{"compound": "the reaction SiCl2OCH(CH2N(CH3)2)(CH3)* → SiClOCH(CH2N(CH3)2)(CH3)* + Cl* on Ni-terminated δ-Ni2Si(100) (axes b < a < c)", "method": "rev-vdW-DF2", "length of the breaking Si-Cl bond in the transition state [Å]": 2.94, "rigid-slab imaginary frequency at the first-order saddle point, given as a positive number [cm^-1]": 60, "net charge on the adsorbate at the saddle point (Bader partitioning) [e]": -0.10, "ZPVE correction to the forward barrier height [eV]": -0.01}
{"compound": "*SiCl → *Cl + *Si on TiSi2(111) (C54 phase, Si-terminated)", "method": "rev-vdW-DF2", "length of the breaking Si-Cl bond in the transition state [Å]": 2.59, "rigid-slab imaginary frequency at the first-order saddle point, given as a positive number [cm^-1]": 132, "net charge on the adsorbate at the saddle point (Bader partitioning) [e]": -0.48, "ZPVE correction to the forward barrier height [eV]": -0.03}
{"compound": "the reaction SiCl4* → SiCl3* + Cl* on Mo/Si-terminated tetragonal MoSi2(110)", "method": "rev-vdW-DF2", "remark": "the barrier may be too low, as DFT didn't follow the whole path", "length of the breaking Si-Cl bond in the transition state [Å]": 4.05, "rigid-slab imaginary frequency at the first-order saddle point, given as a positive number [cm^-1]": 31, "net charge on the adsorbate at the saddle point (Bader partitioning) [e]": -1.12, "ZPVE correction to the forward barrier height [eV]": 0.00}
{"compound": "SiCl2F2* → SiClF2* + Cl* on Ni/Si-terminated NiSi(111)", "method": "rev-vdW-DF2", "length of the breaking Si-Cl bond in the transition state [Å]": 2.13, "rigid-slab imaginary frequency at the first-order saddle point, given as a positive number [cm^-1]": 101, "net charge on the adsorbate at the saddle point (Bader partitioning) [e]": -0.23, "ZPVE correction to the forward barrier height [eV]": -0.03}
{"compound": "loss of one Cl atom from adsorbed SiH2Cl to the surface, forming SiH2* and Cl*, on Si-terminated TaSi2(10-12)", "method": "rev-vdW-DF2", "length of the breaking Si-Cl bond in the transition state [Å]": 2.25, "rigid-slab imaginary frequency at the first-order saddle point, given as a positive number [cm^-1]": 36, "net charge on the adsorbate at the saddle point (Bader partitioning) [e]": -0.54, "ZPVE correction to the forward barrier height [eV]": 0.02}